First-principles data

formula	system	theory	remark	result
a-In–Ga–Zn–O with cation ratio In:Ga:Zn = 2:1:3	12 Ga atoms, pristine, quenched model 4	LAK on r2SCAN geometries	such values missed their lab check; a learned potential made the glass	all-site mean magnitude of C_Q (eQV_zz/h) for ⁷¹Ga 14.9 MHz; average magnitude of C_Q(⁷¹Ga) for the 10 Ga atoms bonded to 4 O 14.6 MHz
glassy Ga₂O₃	72 Ga atoms, pristine, quenched model 5	r2SCAN with semicore states	such values missed their lab check; a learned potential made the glass	all-site mean magnitude of C_Q (eQV_zz/h) for ⁷¹Ga 18.3 MHz; average magnitude of C_Q(⁷¹Ga) for the 39 Ga atoms bonded to 4 O 20.1 MHz; average magnitude of C_Q(⁷¹Ga) for the 28 Ga atoms bonded to 5 O 16.7 MHz; average magnitude of C_Q(⁷¹Ga) for the 5 Ga atoms bonded to 6 O 13.1 MHz